First-principles data

trigonal CsRbMgCrH6 [P3m1], spins alternating (10-11) planes / PBEsol / largest atomic spin magnetic moment: 1.497 μB / E − E(FM start): 1.27 meV per Cr atom